Simulation summary

Crystal, Space group, System, Functional, Result
C₆H₂B₂Cl₂O₄, #2, -, HSE06+D3, maximum distance from C to its first-shell neighbors 1.392 Å
C₆H₆N₂O₄S, #9, at 1.5 GPa, HSE06+D3, maximum distance from C to its first-shell neighbors 1.448 Å; (V − V0)/V0 -7.172 %
carbon ditelluride (CTe₂), #60, +1.6% biaxial strain in the (001) plane, HSE06+D3, maximum distance from C to its first-shell neighbors 1.895 Å; (001) out-of-plane strain -1.241 %
C5FeO5, C2/c, at 3 GPa, r2SCAN+D3(BJ), maximum distance from C to its first-shell neighbors 1.144 Å; (V − V0)/V0 -14.65 %
C18H12N2O2, C2, at 2 GPa, r2SCAN+D3(BJ), maximum distance from C to its first-shell neighbors 1.453 Å; (V − V0)/V0 -11.51 %
C₂₀H₁₂N₄NiS₈, #2, at 1 GPa, rVV10, maximum distance from C to its first-shell neighbors 1.502 Å; (V − V0)/V0 -5.614 %
Si₅C, #10, -1.5% biaxial strain in the (001) plane, r²SCAN, maximum distance from C to its first-shell neighbors 1.631 Å
C₆H₆N₂O₂Te, #2, at 2 GPa, r2SCAN+D3(BJ), maximum distance from C to its first-shell neighbors 1.457 Å; (V − V0)/V0 -11.36 %
C8O4Se2, Pnnm, -, r2SCAN+D3(BJ), maximum distance from C to its first-shell neighbors 1.499 Å
C₂₆H₁₈N₄Ni, #36, at 6 GPa, r2SCAN+rVV10, maximum distance from C to its first-shell neighbors 1.424 Å; (V − V0)/V0 -17.43 %
C₁₂H₄P₂Se₂, #2, -, HSE06+D3, maximum distance from C to its first-shell neighbors 1.543 Å
C₃H₅N₃O₈, #36, -1% biaxial strain in the (001) plane, r2SCAN+D3(BJ), maximum distance from C to its first-shell neighbors 1.087 Å; (001) out-of-plane strain 0.660 %